With v2-sregTM, we obtain for Ba1 F6 Ir1 in #166 an electronic density of states near the Fermi level (within about 0.2 eV) of 0.773 states/eV per atom, a near-E_F spin polarization of -99.34 % and a maximum local spin moment of 0.707 Bohr magnetons.
With GGA-PBEsol, we obtain for As1 Sc2 Sn1 in #166 an electronic density of states near the Fermi level (within about 0.2 eV) of 0.372 states/eV per atom and a Fermi-surface average of v_F of 4.955 10⁵ m/s.
With SOGGA, we obtain for La2 Ru1 Se1 in #166 an electronic density of states near the Fermi level (within about 0.2 eV) of 0.471 states/eV per atom.
With LDA, we obtain for Mo1 Pt1 Rh1 Ta1 in #47 an electronic density of states near the Fermi level (within about 0.2 eV) of 0.519 states/eV per atom and a Fermi-surface average of v_F of 6.352 10⁵ m/s.
With r2SCAN+SOC, we obtain for As1 Bi2 Sb1 Tl4 in #82 an electronic density of states near the Fermi level (within about 0.2 eV) of 0.145 states/eV per atom.
Calculations on Al1 Ba1 Cu1 Zn1 in #160 with TM yield an electronic density of states near the Fermi level (within about 0.2 eV) of 0.590 states/eV per atom and a Fermi-surface average of v_F of 4.524 10⁵ m/s.
With PBEsol+SOC, we obtain for Lu2 Ni3 Rh1 in #166 an electronic density of states near the Fermi level (within about 0.2 eV) of 0.937 states/eV per atom.
Calculations on Li3Te in Pm-3m (on the lattice of Ag3Te) with HSE yield an electronic density of states near the Fermi level (within about 0.2 eV) of 0.166 states/eV per atom.